r2SCAN predicts that NiRhW2 (Pmm2) has a shortest W–Ni distance of 2.65 Å and a shortest W–Rh distance of 2.66 Å.